Computed values

Q: What does r2SCAN molecular dynamics give for a recoiling Ge atom in SiGe in F-43m (bonded to 4 Si, 144-atom cell at 0 K, kicked along [0.17 -1 0.01], 48° from pointing at a bonded neighbour, on a line that passes 1.6 Å from the Si atom 4.3 Å ahead) (remark: not checked against measurements)?
A: The stored defect energy after relaxation (18.8 eV PKA) is 6.86 eV and the stored defect energy after relaxation (20.6 eV PKA) is 6.98 eV.

Task: estimate the PBEsol on r2SCAN geometries result for the Si primary knock-on atom (PKA) in SiC in P6_3mc, no. 186 (4H polytype, PKA on one of the inequivalent sites with 4 C nearest neighbors, 192-atom supercell at 0 K, recoil along [0.83 -1 0.17 -0.06], 51° from the direction to a bonded neighbor, impact parameter 0.6 Å with the C atom 3.6 Å ahead, single trajectory at a PKA energy of 51.4 eV) (remark: not checked against measurements).
Answer: stored energy of the relaxed damage 9.62 eV

Q: What does r2SCAN give for a recoiling O atom in Al2O3 (corundum structure, bonded to 4 Al, 190-atom cell at 0 K, kicked along [-0.2 -0.8 1 -0.17], 61° from pointing at a bonded neighbour, on a line that passes 0.9 Å from the Al atom 3.1 Å ahead, one trajectory after a recoil of 24.8 eV) (remark: not checked against measurements)?
A: The stored energy of the relaxed damage is 11.40 eV.

Task: estimate the r2SCAN result for the N primary knock-on atom (PKA) in Si3N4 (beta-Si3N4 lattice, 182 atoms, 0 K, site with 3 Si nearest neighbours and on no triad axis, knock-on direction ca. 3° off one outgoing bond vector, 3° from a direct hit on a bonded atom and 90° from the c axis, extrapolating to pass 0.1 Å from a Si site after 1.7 Å, single run at recoil energy 46.9 eV) (remark: not checked against measurements).
Answer: stored energy of the relaxed damage 10.19 eV

Q: What does r2SCAN molecular dynamics give for a recoiling N atom in AlN in P63mc (wurtzite structure, bonded to 4 Al, 192-atom cell at 0 K, kicked along [-0.37 1 -0.63 0.32], 20° from pointing at a bonded neighbour, on a line that passes 0.7 Å from the Al atom 1.8 Å ahead) (remark: not checked against measurements)?
A: The stored defect energy after relaxation (39.1 eV PKA) is 9.42 eV and the stored defect energy after relaxation (42.8 eV PKA) is 9.49 eV.

Task: estimate the PBEsol on r2SCAN geometries result for the Ge primary knock-on atom (PKA) in Ge in Fd-3m, no. 227 (single 11.9 eV recoil event, 4 Ge nearest neighbours, 144-atom supercell at 0 K, initial velocity ~3° from [111] and 3° from the vector to one of those neighbours, aimed to miss the Ge atom 2.5 Å ahead by 0.1 Å) (remark: not checked against measurements).
Answer: stored energy of the relaxed damage 4.45 eV